Simulation summary

- bare a-HfO2, bis(ethylcyclopentadienyl)ruthenium adsorbed, 1.19 nm² supercell, gas pressure 10 Pa: transition-state theory on HSE06-D3(BJ)//r2SCAN+rVV10 (remark: not checked against measurements; crowded by its periodic images; one patch of a glass that a learned potential made) base-10 logarithm of the equilibrium fractional coverage of the intact adsorbate at 250 °C, without reactions 0.0
- bare W(110) surface, reaction [C4H9S]* + HfCp(NMe2)3 → NMe2* + [C4H9S]Hf(C5H5)(NMe2)2 (HfCp(NMe2)3 = (cyclopentadienyl)tris(dimethylamido)hafnium) at a full inhibitor layer of butanethiol (bound by BuSH → C4H9S* + ½ H2; 6.1 per nm²), less one molecule per cell,, 1.48 nm² supercell, gas pressure 10 Pa: transition-state theory on optB88-vdW//r2SCAN+rVV10 (remark: not checked against measurements; from a constrained structure, not a true saddle; the final products' energy is unknown; the reference layer relaxed to a lower form; with estimated vibrations) log10 of the site-normalized net reaction rate in s⁻¹ at 150 °C, with competing channels neglected -94.3, log10 of the site-normalized net reaction rate in s⁻¹ at 250 °C, with competing channels neglected -77.6, log10 of the site-normalized net reaction rate in s⁻¹ at 350 °C, with competing channels neglected -66.3
- pristine TiC(100), bis(ethylcyclopentadienyl)ruthenium adsorbed, 1.21 nm² supercell: rev-vdW-DF2//r2SCAN+rVV10 (remark: not checked against measurements) adsorption energy of the intact molecule, negative when bound -0.85 eV
- bare TiN(100), reaction MoCl5 → MoCl4* + Cl* at a full inhibitor layer of CF3C2H4SH (bound by CF3C2H4SH → C3H4SF3* + ½ H2; 5.6 per nm²), less one molecule per cell,, 1.78 nm² cell: r2SCAN+rVV10 Mo–Cl distance of the forming or breaking bond in the activated complex 2.82 Å, Cl–Ti distance of the forming or breaking bond in the activated complex 3.10 Å
- α-cristobalite SiO2(101) slab with 4.9 Si-H terminations per nm² of surface, reaction Si-H* + Ru(PhEt)(Et-chd) → Si-Ru(Et-chd)(PhEt·H)* (Ru(PhEt)(Et-chd) = (1-ethyl-1,4-cyclohexadiene)(ethylbenzene)ruthenium), 1.63 nm² supercell: optB88-vdW//r2SCAN+rVV10 (remark: not checked against measurements; the path runs on past a lower product) energy of the adsorbed products relative to the separated reactants, with surface annealing 0.40 eV
- bare Cu(111) surface, reaction HfCp(NMe2)3 → C11H22HfN3* + H* (by C-H scission; HfCp(NMe2)3 = (cyclopentadienyl)tris(dimethylamido)hafnium) at a full inhibitor layer of (dimethylamino)dimethyl(octyl)silane (bound by SiMe2(nOct)(NMe2) → SiC12H28N* + ½ H2; 1.3 per nm²), less one molecule per cell,, 1.48 nm² supercell, gas pressure 10 Pa: transition-state theory on rev-vdW-DF2//r2SCAN+rVV10 (remark: not checked against measurements; assumes that the H is carried off; with estimated vibrations) log10 of the site-normalized net reaction rate in s⁻¹ at 150 °C, with competing channels neglected 4.0, log10 of the site-normalized net reaction rate in s⁻¹ at 250 °C, with competing channels neglected 3.1, log10 of the site-normalized net reaction rate in s⁻¹ at 350 °C, with competing channels neglected 2.2
- bare TaN(100), cubic phase, distorted, MoOF4 adsorbed, 1.54 nm² supercell: r2SCAN+rVV10 (remark: a structure isn't fully relaxed; the ideal slab's distortion is peculiar to this cell) closest O···Ta contact, O of the molecule to Ta of the surface 1.90 Å, closest F···Ta contact, F of the molecule to Ta of the surface 2.04 Å, closest Mo···N contact, Mo of the molecule to N of the surface 2.14 Å, maximum relative elongation of the molecule's Mo–F bonds on adsorption 20 %, Bader charge of the adsorbate -1.96 e
- Ru(0001), with a quarter layer of O in hcp hollows (2×2), (cyclopentadienyl)tris(dimethylamido)hafnium adsorbed, 1.01 nm² cell: RPBE//r2SCAN+rVV10 (remark: not checked against measurements; crowded by its periodic images; the adsorbed molecule has a nearly broken bond) adsorption energy of the intact molecule, negative when bound 1.66 eV
- amorphous Al2O3 with 7.2 OH/nm², MoO2Br2 adsorbed on a full inhibitor layer of acetic acid (bound by AcOH + OH* → C2H3O2* + H2O; 5.4 per nm²), less one molecule per cell,, 1.11 nm² supercell: r2SCAN+rVV10 (remark: not checked against measurements; one patch of a glass that a learned potential made; the reference layer relaxed to a lower form; the slab has a lower form) adsorption energy of the intact molecule, negative when bound -1.15 eV
- pristine NiAl(110), reaction Hf(MeCp)2Me(OMe) → Hf(MeCp)2Me* + OMe* (Hf(MeCp)2Me(OMe) = methoxo(methyl)bis(methylcyclopentadienyl)hafnium), 0.92 nm² supercell, gas pressure 10 Pa: transition-state theory on rev-vdW-DF2//r2SCAN+rVV10 (remark: this method missed its lab check on sticking probabilities; a lower path may exist; crowded by its periodic images; the product can fall back, so it assumes a further step that takes 1 s; with estimated vibrations) log10 of the site-normalized net reaction rate in s⁻¹ at 150 °C, with competing channels neglected -12.5, log10 of the site-normalized net reaction rate in s⁻¹ at 250 °C, with competing channels neglected -13.4, log10 of the site-normalized net reaction rate in s⁻¹ at 350 °C, with competing channels neglected -14.0, log10 of the site-normalized net reaction rate in s⁻¹ at 450 °C, with competing channels neglected -14.4
- a-Si3N4 with 4.3 NH2/nm² and 4.3 NH/nm², reaction C8H18O3P* + H* → C8H18 + HO3P* at a full inhibitor layer of octylphosphonic acid (bound by OctPO3H2 + NH2* → PC8H18O3* + NH3; 4.3 per nm²), 1.16 nm² supercell: transition-state theory on optB88-vdW//r2SCAN+rVV10 (remark: r2SCAN+rVV10 missed its lab check on layers' densities and losses; its edge-sharing tetrahedra may be unusually reactive; one patch of a glass that a learned potential made; other bonds change too; the slab has a lower form) lg(k_rev/s⁻¹), T = 250 °C 9.8, common logarithm of k_des in s⁻¹ for the volatile product at 250 °C 10.7